Computed values

glassy Si33.33O66.67, Ag_i, site-averaged by HSE (remark: this method missed its lab check; a learned potential made the glass; HSE06 spreads holes too much in silica) -> vertical transition level (+2 → +1) relative to the valence band maximum 0.43 eV, vertical CTL (+2 → +1) depth from the CBM 7.07 eV, vertical transition level (+1 → 0) relative to the valence band maximum 6.24 eV, vertical CTL (+1 → 0) depth from the CBM 1.25 eV, vertical transition level (0 → +1) relative to the valence band maximum 3.75 eV, vertical CTL (0 → +1) depth from the CBM 3.75 eV